Computed values

## GdTe2 (space group P4/nmm), (001) surface, ending in Te over Gd
r2SCAN+rVV10 results
outer atoms move out from slab middle (Te): 0.08 Å

## RbZn4(BO3)3 (space group P2/c), barium substituting for rubidium (BaRb), at the defect's most favorable μ limit
r2SCAN with HSE06 band edges results
formation energy with Fermi level in mid gap: -0.59 eV

## nowackiite (Cu6Zn3As4S12), (11-20)-oriented surface, terminated by CuS over ZnS, from the bulk band edges
r²SCAN results
ionization potential: 4.77 eV

## Ni0.75Zn0.25TiO3 (space group R-3), random alloy
HSE results
calculated band gap: 4.31 eV